Computed values

transition-state theory on optB88-vdW//r2SCAN+rVV10 (no better than guessing on published processes) gives the initial uptake of dichlorobis(cyclopentadienyl)hafnium after the inhibitor acetylacetone (enol) (100 Pa; a layer with a one-molecule gap in each cell wherever it stays) on clean (0001) surface of ruthenium in comparison with amorphous HfO2 bearing 6.7 OH per square nanometer (precursor partial pressure 10 Pa) (remark: r2SCAN+rVV10 missed its lab check on sticking probabilities; first steps on ideal surfaces, not a film's selectivity; one patch of a glass that a learned potential made; the limits are for a further step that takes 1 s or no time; this approach missed its lab check on selectivity; uptake on HfO2 may be too low; uptake on Ru(0001) is rough) a lower limit of log10 of the uptake-rate ratio Ru(0001)/HfO2 at 150 °C of 5.9, a lower limit of log10 of the uptake-rate ratio Ru(0001)/HfO2 at 250 °C of 4.2, a lower limit of log10 of the uptake-rate ratio Ru(0001)/HfO2 at 350 °C of 3.4, an upper bound of log_10(r_Ru(0001)/r_HfO2), r = uptake rate, at 150 °C of 15.4, an upper bound of log_10(r_Ru(0001)/r_HfO2), r = uptake rate, at 250 °C of 15.3 and an upper bound of log_10(r_Ru(0001)/r_HfO2), r = uptake rate, at 350 °C of 14.9.